[DFT (r2SCAN)] Al5P2AsSb2 [R3m]: ΔHf = -0.46 eV atom⁻¹